Simulation summary

The reaction NH3(g) + Cl* → NH2* + HCl(g) (exchange with a surface group; the molecule's H atom bonds to the surface group's Cl atom, and the rest of the molecule stays on the surface) at a surface Ga atom on otherwise clean GaN(11-20) (a neighbouring N bears H, 1.14 nm² cell) was studied in HSE06-D3(BJ)//r2SCAN+rVV10 (remark: not checked against measurements; no saddle was found; the barrier may be largely the molecule's release from another site), where its activation barrier (from the adsorbed state) equals 2.96 eV.